{"compound": "amorphous oxide with a metal composition of In:Ga:Zn = 5:1:3", "system": "O atom (neighbours Ga at 1.85 Å (which has 4 O), In at 2.15 Å (6 O), In at 2.20 Å (5 O)), defect-free, quenched sample 5, 1 eV broadening, energy scale calibrated to ZnO's measured peak", "method": "r²SCAN with a full core hole", "remark": "such values missed their lab check; a learned potential made the glass", "O K-edge absorption threshold (taken at a cross-section of 0.25 Mb) [eV]": 531.68, "centroid energy of the O K-edge absorption spectrum between 528 and 548 eV [eV]": 538.20, "photon energy of the 1st of 2 absorption maxima at the oxygen K edge [eV]": 533.7, "energy of the 2nd of 2 peaks in the O K-edge XANES [eV]": 536.8}
{"compound": "a-In-Ga-O (cation ratio In:Ga = 1:5)", "system": "O atom (neighbours Ga at 1.85 Å (which has 4 O), Ga at 1.89 Å (4 O), In at 2.13 Å (5 O); 2.38 Å from the defect) at an O vacancy (charge +2; the missing O was bonded to 1 In and 2 Ga; nearest metals Ga at 1.9 Å, In at 2.2 Å, Ga at 2.3 Å, Ga at 3.2 Å and Ga at 3.3 Å), 1 eV broadening, energy scale calibrated to ZnO's measured peak", "method": "r²SCAN with half a core hole", "remark": "such values missed their lab check; a learned potential made the glass", "O K-edge absorption threshold (taken at a cross-section of 0.25 Mb) [eV]": 532.45, "centroid energy of the O K-edge absorption spectrum between 528 and 548 eV [eV]": 538.99, "photon energy of the 1st of 2 absorption maxima at the oxygen K edge [eV]": 534.2, "energy of the 2nd of 2 peaks in the O K-edge XANES [eV]": 538.0}
{"compound": "InGaZnO4 (amorphous, quench rate = 3 K/ps)", "system": "hydroxyl's O at interstitial H (charge +1)", "method": "r²SCAN with a full core hole", "remark": "such values missed their lab check; a learned potential made the glass; some sites include a lasting rearrangement of the glass", "site-averaged oxygen K-edge X-ray absorption onset for the 4 atoms bound to 1 indium and 1 gallium (taken at 0.25 Mb after 1 eV broadening and calibration to the experimental peak of ZnO) [eV]": 533.42, "O K-edge XAS onset energy averaged over the 3 sites coordinated by 1 In, 1 Ga and 1 Zn (at a cross section of 0.25 Mb, broadened by 1 eV, aligned to the experimental ZnO peak) [eV]": 533.54, "site-averaged oxygen K-edge X-ray absorption onset for the 3 atoms bound to 1 indium and 1 zinc (taken at 0.25 Mb after 1 eV broadening and calibration to the experimental peak of ZnO) [eV]": 533.21, "site-averaged oxygen K-edge X-ray absorption onset for the 4 atoms bound to 1 indium and 2 zinc (taken at 0.25 Mb after 1 eV broadening and calibration to the experimental peak of ZnO) [eV]": 533.76, "centre of gravity of the oxygen K-edge absorption spectrum over 528–548 eV, with 1 eV broadening and calibration to the measured peak of ZnO, averaged across 33 sites [eV]": 539.41, "centre of gravity of the oxygen K-edge X-ray absorption from 528 to 548 eV, with 1 eV broadening and the energy scale set by the measured ZnO peak, smallest of 33 site values [eV]": 538.93}
{"compound": "amorphous oxide with a metal composition of In:Ga:Zn = 1:1:2", "system": "O atom (neighbours Ga at 1.85 Å (which has 4 O), Ga at 1.87 Å (4 O), Zn at 1.90 Å (4 O)), defect-free, quenched sample 7, 1 eV broadening, energy scale calibrated to ZnO's measured peak", "method": "r²SCAN with a full core hole", "remark": "such values missed their lab check; a learned potential made the glass", "O K-edge absorption threshold (taken at a cross-section of 0.25 Mb) [eV]": 532.58, "centroid energy of the O K-edge absorption spectrum between 528 and 548 eV [eV]": 538.57, "photon energy of the 1st of 2 absorption maxima at the oxygen K edge [eV]": 535.4, "energy of the 2nd of 2 peaks in the O K-edge XANES [eV]": 546.0}
{"compound": "amorphous oxide with a metal composition of In:Ga:Zn = 2:3:1", "system": "O atom (neighbours Ga at 1.85 Å (which has 4 O), Zn at 2.04 Å (5 O), In at 2.10 Å (5 O)), defect-free, quenched sample 2, rearranged to a lower form, 1 eV broadening, energy scale calibrated to ZnO's measured peak", "method": "r²SCAN with a full core hole", "remark": "such values missed their lab check; a learned potential made the glass", "O K-edge absorption threshold (taken at a cross-section of 0.25 Mb) [eV]": 531.42, "centroid energy of the O K-edge absorption spectrum between 528 and 548 eV [eV]": 538.40, "photon energy of the 1st of 3 absorption maxima at the oxygen K edge [eV]": 534.1, "energy of the 2nd of 3 peaks in the O K-edge XANES [eV]": 537.4, "position of the 3rd of 3 oxygen K-edge X-ray absorption peaks [eV]": 544.7}
{"compound": "a-In-Zn-O (cation ratio In:Zn = 5:1)", "system": "O atom (neighbours Zn at 2.00 Å (which has 4 O), In at 2.14 Å (5 O), In at 2.19 Å (5 O), In at 2.23 Å (7 O)), defect-free, quenched sample 3, 1 eV broadening, energy scale calibrated to ZnO's measured peak", "method": "r²SCAN with a full core hole", "remark": "such values missed their lab check; a learned potential made the glass", "O K-edge absorption threshold (taken at a cross-section of 0.25 Mb) [eV]": 531.72, "centroid energy of the O K-edge absorption spectrum between 528 and 548 eV [eV]": 538.39, "photon energy of the 1st of 4 absorption maxima at the oxygen K edge [eV]": 533.6, "energy of the 2nd of 4 peaks in the O K-edge XANES [eV]": 536.0, "position of the 3rd of 4 oxygen K-edge X-ray absorption peaks [eV]": 538.4, "X-ray absorption peak energy Ep (O K edge, 4th of 4 peaks) [eV]": 546.7}
{"compound": "a-In-Zn-O (cation ratio In:Zn = 1:5)", "system": "O atom (of a hydroxyl; neighbours Zn at 2.01 Å (which has 4 O), Zn at 2.14 Å (4 O), In at 2.49 Å (6 O); H at 0.976 Å; 0.98 Å from the defect) at interstitial H (charge +1; as a hydroxyl; nearest metals Zn at 2.4 Å, Zn at 2.4 Å, Zn at 2.6 Å, Zn at 2.6 Å and In at 2.7 Å), 1 eV broadening, energy scale calibrated to ZnO's measured peak", "method": "r²SCAN with half a core hole", "remark": "such values missed their lab check; a learned potential made the glass", "O K-edge absorption threshold (taken at a cross-section of 0.25 Mb) [eV]": 533.63, "centroid energy of the O K-edge absorption spectrum between 528 and 548 eV [eV]": 539.37, "photon energy of the 1st of 2 absorption maxima at the oxygen K edge [eV]": 538.0, "energy of the 2nd of 2 peaks in the O K-edge XANES [eV]": 544.2}
{"compound": "amorphous In-Ga-Zn oxide (In:Ga:Zn = 3:2:1)", "system": "O atom (neighbours In at 2.06 Å (which has 6 O), In at 2.12 Å (5 O), In at 2.13 Å (6 O), In at 2.18 Å (6 O)), defect-free, quenched sample 1, 1 eV broadening, energy scale calibrated to ZnO's measured peak", "method": "r²SCAN with half a core hole", "remark": "such values missed their lab check; a learned potential made the glass", "O K-edge absorption threshold (taken at a cross-section of 0.25 Mb) [eV]": 531.64, "centroid energy of the O K-edge absorption spectrum between 528 and 548 eV [eV]": 539.01, "photon energy of the 1st of 3 absorption maxima at the oxygen K edge [eV]": 533.6, "energy of the 2nd of 3 peaks in the O K-edge XANES [eV]": 537.3, "position of the 3rd of 3 oxygen K-edge X-ray absorption peaks [eV]": 540.1}
{"compound": "amorphous oxide with a metal composition of In:Ga:Zn = 1:3:6", "system": "O atom (neighbours Ga at 1.86 Å (which has 4 O), Ga at 1.89 Å (4 O), In at 2.17 Å (7 O); 3.36 Å from the defect) at an O vacancy (charge +2; the missing O was bonded to 1 Ga and 2 Zn; nearest metals Zn at 2.3 Å, Zn at 2.4 Å, Zn at 2.9 Å, Ga at 3.0 Å and Ga at 3.1 Å), 1 eV broadening, energy scale calibrated to ZnO's measured peak", "method": "r²SCAN with a full core hole", "remark": "such values missed their lab check; a learned potential made the glass; includes a lasting rearrangement of the glass", "O K-edge absorption threshold (taken at a cross-section of 0.25 Mb) [eV]": 532.74, "centroid energy of the O K-edge absorption spectrum between 528 and 548 eV [eV]": 538.46, "photon energy of the 1st of 3 absorption maxima at the oxygen K edge [eV]": 534.6, "energy of the 2nd of 3 peaks in the O K-edge XANES [eV]": 538.5, "position of the 3rd of 3 oxygen K-edge X-ray absorption peaks [eV]": 545.9}
{"compound": "amorphous Ga-Zn oxide (Ga:Zn = 2:1)", "system": "O atom (neighbours Ga at 1.85 Å (which has 4 O), Ga at 1.87 Å (3 O), Zn at 2.17 Å (6 O); 2.92 Å from the defect) at an O vacancy (charge 0; the missing O was bonded to 2 Ga and 1 Zn; nearest metals Ga at 1.5 Å, Ga at 1.7 Å, Zn at 2.2 Å, Ga at 3.2 Å and Ga at 3.3 Å), 1 eV broadening, energy scale calibrated to ZnO's measured peak", "method": "r²SCAN with a full core hole", "remark": "such values missed their lab check; a learned potential made the glass", "O K-edge absorption threshold (taken at a cross-section of 0.25 Mb) [eV]": 531.61, "centroid energy of the O K-edge absorption spectrum between 528 and 548 eV [eV]": 538.82, "photon energy of the 1st of 2 absorption maxima at the oxygen K edge [eV]": 536.0, "energy of the 2nd of 2 peaks in the O K-edge XANES [eV]": 542.0}
{"compound": "amorphous oxide with a metal composition of In:Ga:Zn = 1:4:1", "system": "O atom (of a hydroxyl; neighbours Ga at 1.87 Å (which has 4 O), Ga at 2.15 Å (5 O), In at 2.34 Å (6 O); H at 0.995 Å; 1.0 Å from the defect) at interstitial H (charge +1; as a hydroxyl; nearest metals Ga at 2.2 Å, Zn at 2.4 Å, Ga at 2.7 Å, In at 2.8 Å and In at 2.9 Å), 1 eV broadening, energy scale calibrated to ZnO's measured peak", "method": "r²SCAN with a full core hole", "remark": "such values missed their lab check; a learned potential made the glass", "O K-edge absorption threshold (taken at a cross-section of 0.25 Mb) [eV]": 534.13, "centroid energy of the O K-edge absorption spectrum between 528 and 548 eV [eV]": 539.73, "photon energy of the 1st of 4 absorption maxima at the oxygen K edge [eV]": 536.3, "energy of the 2nd of 4 peaks in the O K-edge XANES [eV]": 538.9, "position of the 3rd of 4 oxygen K-edge X-ray absorption peaks [eV]": 541.1, "X-ray absorption peak energy Ep (O K edge, 4th of 4 peaks) [eV]": 544.7}